cyclo[CH(SiCl₃)CHCHCHCH] adsorbed on the mixed Ru/Si-terminated (110) surface of CsCl-type RuSi was studied in rev-vdW-DF2, where its shortest bond from adsorbate C to surface Ru equals 2.29 Å, its Cl-Si bond length within the adsorbate equals 2.05 Å, its Si-C bond length within the adsorbate equals 1.89 Å and its longest C-C bond length within the adsorbate equals 1.52 Å. Within scalar-relativistic Hartree-Fock, an isolated neutral N–Tl atom pair (lowest-lying state found, measured from the free-atom dissociation limit) (remark: not checked against measurements) is found to have an interaction energy (0.2 Å apart) of 8916.8 eV, an interaction energy (0.25 Å apart) of 5546.0 eV, an interaction energy (0.3 Å apart) of 3613.3 eV, an interaction energy (0.35 Å apart) of 2434.7 eV, an interaction energy (0.4 Å apart) of 1704.4 eV and an interaction energy (0.45 Å apart) of 1230.6 eV. the aqueous cleavage of the Si-O bond of Si(OH)3-OSO2OH (a cluster model of SiO2 in sulfuric acid) by water (3 further explicit waters, in pure water, associative path) was studied in PBE0-D3(BJ)/SMD//B3LYP-D4 (remark: this method missed its lab check), where its Gibbs energy barrier at 25 °C (largest rise from the reactants or any minimum reached first) equals 40.5 kJ/mol and its log10 of the Eyring rate per bond in s⁻¹ (25 °C, in pure water) equals 5.7. Intact adsorbed EtOH on bare Rh(111) (coverage 1.01 per nm²) was studied in r2SCAN on r2SCAN+rVV10 geometries, where its work function with the adsorbate equals 4.24 eV. Within transition-state theory on optB88-vdW//r2SCAN+rVV10, HfCl4 adsorbed on a full inhibitor layer of CF3COOH (bound by CF3COOH + NH2* → C2O2F3* + NH3; 3.4 per nm²), less one molecule per cell, on amorphous Si₃N₄ with surface densities of 4.3 NH₂ and 4.3 NH per nm² (cell footprint 1.16 nm², gas pressure set to 10 Pa) (remark: not checked against measurements; one patch of a glass that a learned potential made; the slab has a lower form; with estimated vibrations) is found to have a log10 of the equilibrium fractional coverage by the intact molecule, ignoring reactions (250 °C) of -3.8. A Ta atom (bonded to 5 F, and to Cu of the surface) of intact adsorbed TaF5 on pristine Cu(111) (areal coverage of 1.14 per square nanometer) was studied in PBEsol ΔSCF on r2SCAN+rVV10 geometries (remark: not checked against measurements; less sure for a transition metal in a compound), where its core-level Ta 4f7/2 binding-energy shift (relative to Ta bonded to 5 F in gaseous TaF5, after adding the adsorbate-free surface's work function) equals -4.08 eV. Within r2SCAN ΔSCF on HSE06 geometries, an O atom (bonded to 2 Ga at 1.80 to 1.91 Å and 1 Zn at 1.95 Å; 2.7 Å from the defect's centre; 5.6 Å into the amorphous InGa3Zn2O8 from the interface) at an O vacancy with added N (charge 0; spin moment 1 μB; 6.4 Å into the amorphous InGa3Zn2O8 from the interface) in a stack of amorphous HfO₂/amorphous InGa₃Zn₂O₈ heterostructure (remark: atoms' shifts narrowly missed their lab check; one small model of the interface; the mean of any spin-split line) is found to have a core-level O 1s binding-energy shift (relative to the same atom without the defect) of -0.04 eV. A C atom (in C3H9HfO3; bonded to 3 H and O; one of 3 alike) of the adsorbed product of the step O-H* + Hf(OMe)4 → O-Hf(OMe)3* + MeOH on (101) face of alpha-cristobalite SiO₂ carrying 4.9 hydroxyls per square nanometre as single silanols (areal coverage of 0.61 per square nanometer) was studied in PBEsol ΔSCF on r2SCAN+rVV10 geometries (remark: its lab check passed, but had no case like this; the product may have lower forms), where its core-level C 1s binding energy (from the vacuum level of the adsorbate-free surface, calibrated to one measured line) equals 291.96 eV. Within r2SCAN+rVV10, wurtzite AlN with La on 16.7% of the cation sites ((0001) film at +3% biaxial strain, one quasi-random Al40La8N48 cell) is found to have an effective coordination number of Al of 3.9, a mean bond length of Al of 1.940 Å, an effective coordination number of La of 4.2, a mean bond length of La of 2.373 Å, an effective coordination number of N of 3.5 and a mean bond length of N of 1.952 Å. Within optB88-vdW//rev-vdW-DF2, the reaction RuCl2(CO)3* + Al* → RuCl(CO)3* + AlCl* on Ru(0001) (remark: this method puts whole depositions too far uphill) is found to have a reaction energy (each species adsorbed separately) of -0.98 eV. An In atom (bonded to 6 O; 2.64 Å from the defect) at interstitial H (charge -1; as a hydroxyl; nearest metals In at 2.6 Å, In at 2.6 Å, Zn at 2.7 Å, Zn at 2.8 Å and Zn at 3.0 Å) in amorphous mixed oxide of indium, gallium and zinc in the atomic proportions 2:1:2 was studied in DFT (r2SCAN) (remark: not checked against measurements; a learned potential made the glass; it may ionize in a larger cell; metals trap two of the electrons, and in HSE06 such forms are almost never as stable as charge +1; includes a lasting rearrangement of the glass; without the cell's charged background, about 0.2 eV higher per unit of positive charge; with the core hole its sign may differ), where its initial-state In 1s binding-energy shift (relative to its element's mean in the defect-free film) equals -0.27 eV and its initial-state In 1s binding-energy shift (relative to the same atom without the defect) equals 0.24 eV. Rhenium substituting for aluminum in 2H-aluminum nitride (in the q = 0 charge state) was studied in DFT (r2SCAN) (remark: such values missed their lab check), where its initial-state N 1s binding-energy shift from the perfect crystal (mean over 3 atoms 2.0 Å from the defect's centre) equals 0.40 eV, its initial-state N 1s binding-energy shift from the perfect crystal (one atom 2.2 Å from the defect's centre) equals 0.19 eV, its initial-state N 1s binding-energy shift from the perfect crystal (one atom 2.6 Å from the defect's centre) equals 0.67 eV and its initial-state N 1s binding-energy shift from the perfect crystal (mean over 2 atoms 3.6 Å from the defect's centre) equals 0.12 eV. an interstitial Cu solute atom in hydrogenated amorphous silicon carbonitride SiCN:H (39% H) (most stable site in each amorphous cell, cell-averaged) was studied in DD-PBE0 on r2SCAN geometries (remark: not checked against measurements; the glass is a bond-switching model; an electronic state is unsure), where its transition level above valence band (+2/+1) equals 0.25 eV. H interstitial near the amorphous HfO₂/amorphous InGaZnO₄ interface (1.9 Å inside a-InGaZnO₄ from interface 1, O coordination number 1 (q = +1) and 1 (q = -1)) was studied in hybrid DFT (HSE06) (remark: one site in one model; one charge is only metastable; the glass itself may hold the carrier; the H stays a proton, with its electrons on the stack's own atoms; its depth differs with its charge; this method missed its lab check; includes rebonding), where its mass-weighted displacement ΔQ between the charge states (+1/-1) equals 18.7 amu^½ Å. Reacted Mo(NtBu)2(NMe2)2 (split into C10H24MoN3 (on Mo) and C2H6N (on Mo)) on pristine Mo(110) (areal coverage of 0.65 per square nanometer) was studied in r2SCAN on r2SCAN+rVV10 geometries (remark: other products may be lower), where its work function with the adsorbate equals 3.06 eV. MoCl5 adsorbed on a full inhibitor layer of 1,2,4-triazole (bound by triazole + OH* → C2H2N3* + H2O; 2.7 per nm²), less one molecule per cell, on a-Al₂O₃ slab with 7.2 surface OH per nm² (supercell area of 1.11 nm²) was studied in HSE06-D3(BJ)//r2SCAN+rVV10 (remark: not checked against measurements; includes a rearrangement of the surface; one patch of a glass that a learned potential made; the slab has a lower form), where its molecular adsorption energy (negative if bound) equals -1.89 eV. One impact of a neutral 25 eV Ar atom on (2×1)-reconstructed Si₀.₅Ge₀.₅(100) surface with every dimer atom capped by a single Cl (incident along the normal, aimed at a point 0.1 Å from the highest atom, which is Cl, on a line that passes 0.10 Å from Cl 2.0 Å above the top and 0.75 Å from Ge at the top, slab at 0 K, depths below the host's highest atom, negative above it) was studied in r2SCAN molecular dynamics (remark: one trajectory, not a mean), where its kinetic energy of the slab (at 1.2 fs) equals 0.00 eV, its kinetic energy of the slab (at 7.1 fs) equals 0.00 eV, its kinetic energy of the slab (at 13 fs) equals 0.01 eV, its kinetic energy of the slab (at 19.3 fs) equals 0.58 eV, its kinetic energy of the slab (at 25.9 fs) equals 7.03 eV and its kinetic energy of the slab (at 38.2 fs) equals 16.43 eV. An O atom (bonded to 2 In and 1 Ga; 2.59 Å from the defect) at interstitial H (charge -1; as H on metal; nearest metals Ga at 1.6 Å, Ga at 2.4 Å, Zn at 2.4 Å, Zn at 2.9 Å and In at 3.2 Å) in amorphous mixed oxide of indium, gallium and zinc in the atomic proportions 5:1:6 was studied in DFT (r2SCAN) (remark: not checked against measurements; a learned potential made the glass; usually not the lowest form at this charge; without the cell's charged background, about 0.2 eV higher per unit of positive charge; with the core hole its sign may differ), where its initial-state O 1s binding-energy shift (relative to its element's mean in the defect-free film) equals 0.27 eV and its initial-state O 1s binding-energy shift (relative to the same atom without the defect) equals 0.01 eV. the reaction Al(iPr-amd)(CH3)* → Al(iPr-amd)* + CH3* on Al/Ni-terminated NiAl(110) (iPr-amd: N,N'-diisopropylacetamidinate) was studied in rev-vdW-DF2, where its Al-C distance in the transition state (breaking bond) equals 2.96 Å, its magnitude of the transition state's imaginary frequency (rigid slab) equals 32 cm-1, its net Bader charge on the adsorbate in the transition state equals 0.60 e and its zero-point correction to the forward barrier equals -0.03 eV. the aqueous-phase Si–O bond-breaking reaction between H₃PO₄ and Si(OH)F₂-OH (microsolvated by 3 extra waters, 1 mol/L etchant, associative route) was studied in PBE0-D3(BJ)/SMD//B3LYP-D4 (remark: this method missed its lab check; the change with temperature is unreliable), where its log10 of the Eyring rate per bond in s⁻¹ (80 °C, 1 mol/L of etchant) equals 6.0 and its log10 of the Eyring rate per bond in s⁻¹ (160 °C, 1 mol/L of etchant) equals 5.3. Within r2SCAN+rVV10, Ca-Zr co-doped wurtzite AlN with 8.33% Ca and 8.33% Zr on the cation sites ((0001) film, in-plane biaxial strain -2%, a single quasi-random Al₄₀Ca₄Zr₄N₄₈ configuration) is found to have an effective coordination number of Al of 3.9, a mean bond length of Al of 1.885 Å, an effective coordination number of Ca of 4.0, a mean bond length of Ca of 2.231 Å, an effective coordination number of Zr of 4.1 and a mean bond length of Zr of 2.055 Å. Within binary-encounter-Bethe (BEB) theory on Hartree-Fock orbitals with an ωB97M-V threshold, gaseous Zn(vinyl)2 (name: divinylzinc) (remark: not checked against measurements) is found to have a total electron-impact ionization cross section at 70 eV of 12.6 Å², a total electron-impact ionization cross section at 100 eV of 12.3 Å², a total electron-impact ionization cross section at 200 eV of 9.99 Å², a total electron-impact ionization cross section at 500 eV of 6.13 Å² and a total electron-impact ionization cross section at 1000 eV of 3.83 Å². A free-standing 0.49 nm thick (11-20) film of Co (space group P63/mmc) (4 atomic layers) was studied in RPBE on rescaled PBEsol geometries, where its largest atomic magnetic moment equals 1.89 μB, its lowest atomic magnetic moment (negative if opposed to the largest) equals 1.69 μB and its net sum of the atomic magnetic moments (per 8-atom cell) equals 14.32 μB. Within r2SCAN+rVV10, a free-standing HfO₂ slab (parent phase: monoclinic P21/c, orientation: (1̄11), cation layers: 6) (bare, doped with 1 Nb for Hf and 1 N for O per 44 Å² cell, dopants in the middle layers) (remark: not checked against measurements) is found to have a shortest distance from Nb to N of 1.96 Å and a mean change in the bond vectors far from the dopants of 0.01 Å. Within a collision-limit estimate on ωB97M-V//PBE0-D3(BJ), the gas-phase reaction HfH4 → HfH3 + H (remark: not checked against measurements) is found to have a log10 of an upper bound on the high-pressure rate constant in s⁻¹ (200 °C) of -19.6, a log10 of an upper bound on the high-pressure rate constant in s⁻¹ (300 °C) of -13.2 and a log10 of an upper bound on the high-pressure rate constant in s⁻¹ (400 °C) of -8.7. Within ωB97M-V//ωB97X-D3(BJ), gaseous PdO (name: palladium monoxide) is found to have a ground-state spin multiplicity of 3. Within PBEsol on HSE06 geometries, Al on Si's site in HfSiO4 (space group I41/amd) (charge +1, spin 1, about C2 symmetry, nucleus: Si with 4 O at 1.62 to 1.63 Å, 3.27 Å from the atom with the most spin, mean of 2 alike) (remark: a lower, rearranged state exists; not a gapped ground state in this method; the isotropic part lacks core polarization) is found to have an isotropic ²⁹Si hyperfine coupling a of 2.27 MHz and an axial ²⁹Si hyperfine coupling b (A∥ = a + 2b) of -0.11 MHz. Within LAK on r2SCAN geometries, an In atom (bonded to 5 O; 3.65 Å from the defect) at interstitial H (charge -1; as a hydroxyl; nearest metals Ga at 2.4 Å, Ga at 2.5 Å, Zn at 2.5 Å, Zn at 3.2 Å and In at 3.4 Å) in low-density a-InGaZnO₄ (ρ = 4.75 g/cm³) (remark: such values missed their lab check, which had only other elements; a learned potential made the glass; metals trap two of the electrons, and in HSE06 such forms are almost never as stable as charge +1; includes a lasting rearrangement of the glass; the sign means little, as η is near 1) is found to have a quadrupole coupling C_Q of ¹¹⁵In of 260 MHz. Within r2SCAN-D4//ωB97X-D3(BJ), the gas-phase ion-pair formation e⁻ + AlH(SiMe3) → Al(SiMe3)⁺ + H⁻ + e⁻ (remark: not checked against measurements) is found to have a thermochemical threshold energy at 0 K of 8.23 eV. the Ru/Rh interphase boundary with (0001)_hcp and (111)_fcc contact planes (the lowest in energy of 3 small samples, listed from the bottom up, strained by up to 0.3%, close-packed rows parallel, with about 25% of the atoms exchanged at random between the two interfacial planes) was studied in r2SCAN + Landauer transport (remark: this method missed its lab check on sharp joins of pure metals; the mixing is imposed, and needn't be stable; it has moments that may be an artifact), where its specific resistance equals 0.308 fΩ m², its mean electron reflection probability (incident from the lower Ru) equals 28.9 %, its mean electron reflection probability (incident from the upper Rh) equals 45.3 % and its Landauer conductance per area equals 1.206 ×10¹⁵ S/m². the product adduct of AlH(CH₃)₂ and Si(CH₃)(NH₂)₃ resulting from the gas-phase reaction between Al(CH₃)₃ and SiH(NH₂)₃ (singlet; second reactant: a molecular model of a hydride on nitride; surface modeled: silicon nitride) was studied in PBE0-D3(BJ)//ωB97X-D3(BJ) (remark: not checked against measurements), where its enthalpy at 298 K relative to the separated reactants equals -120.9 kJ/mol. the aqueous cleavage of the Si-Br bond of Si(SiH3)3-Br (a cluster model of silicon after a halogen's etch) by water (3 further explicit waters, in pure water, associative path) was studied in LC-ωPBE-D3(BJ)/SMD//B3LYP-D4 (remark: this method missed its lab check; the change with temperature is unreliable; rough, as its top isn't a saddle), where its log10 of the Eyring rate per bond in s⁻¹ (80 °C, in pure water) equals 8.3 and its log10 of the Eyring rate per bond in s⁻¹ (160 °C, in pure water) equals 8.0.